formula & case & theory & remark & quadrupole coupling C_Q of ⁷¹Ga [MHz] \\
\hline
low-density a-InGaZnO4 model with ρ = 5.53 g·cm⁻³ & Ga atom (bonded to 4 O; 2.49 Å from the defect) at interstitial H (charge +1; as a hydroxyl; nearest metals Ga at 2.4 Å, Ga at 2.5 Å, In at 2.7 Å, Ga at 2.8 Å and In at 3.5 Å) & LAK on r2SCAN geometries & such values missed their lab check; a learned potential made the glass & -22.7 \\